Computed values

We ran LDA (VWN) on manganese aluminum in Pm-3m (+0.8% biaxial strain parallel to (001)) and found that its magnetic moment is 0.90 μ_B/atom.